DFT results

1. (111) Cs2SnCl6 surface (Fm-3m), slab thickness = 17.3 Å: revPBE (remark: doubtful: it includes the strain energy of another functional's geometry) specific surface energy -0.07 J m⁻²
2. Fe3Si (Fm-3m), (110) surface, 9.9 Å film: MACE-MPA-0 (machine-learned potential) specific surface energy 2.15 J m⁻²
3. (110) ZnSnSb2 surface (I-42d), slab thickness = 8.9 Å: r2SCAN+rVV10 (remark: doubtful: it includes the strain energy of another functional's geometry) specific surface energy 0.65 J m⁻²
4. Hf3SiO8 (Cmmm), (010) surface, 9.9 Å film: BLYP specific surface energy 0.88 J m⁻²